Calculated properties

tetragonal Cr$_{2}$CuO$_{4}$ (I4$_{1}$/amd), $\mathrm{V_{Cr}}^{×}$, Cr-rich by r2SCAN meta-GGA → defect formation energy 6.18 eV
monoclinic IrO$_{6}$ScSr$_{2}$ (C2/m), $\mathrm{V_{O}}^{×}$, O-rich by r2SCAN meta-GGA → defect formation energy 3.80 eV
triclinic BiO$_{4}$Zr (P$\bar{1}$), $\mathrm{V_{O}}^{×}$, O-rich by r2SCAN meta-GGA → defect formation energy 1.13 eV
Ag2TeSe (Cm), neutral Te vacancy, Te-rich by r2SCAN+rVV10 → defect formation energy 0.38 eV
orthorhombic Cl$_{3}$LiZn (Cmc2$_{1}$), $\mathrm{V_{Zn}}^{×}$, Zn-rich by r2SCAN meta-GGA → defect formation energy 5.14 eV
monoclinic HgS$_{3}$Sn (P2$_{1}$/m), $\mathrm{V_{S}}^{×}$, S-rich by HSE06+D3 → defect formation energy 1.19 eV
triclinic Ca$_{2}$O$_{7}$V$_{2}$ (P$\bar{1}$), $\mathrm{v_{O}}^{×}$, O-rich by r2SCAN meta-GGA → defect formation energy 4.03 eV
tetragonal CoMoPt$_{2}$ (P4/mmm), $\mathrm{V_{Co}}^{×}$, Co-rich by r2SCAN meta-GGA → defect formation energy 1.23 eV